Formula; Symmetry; Theory; Compression modulus [GPa]
orthorhombic AlAsGaIn₂Sb₃; Pmm2; DFT (LDA); 53
Cs2NbSbW2O12; C2/m; PET-MAD-S 1.6+D3(BJ) (machine-learned potential); 121